film of GeTe(100) (Fm-3m) on ScPdSb(100) (F-43m)
functional: r²SCAN+rVV10
work of separation: 1.21 J/m²
shortest interatomic distance across the interface: 2.53 angstrom
dipole-induced potential shift at the interface: 0.29 eV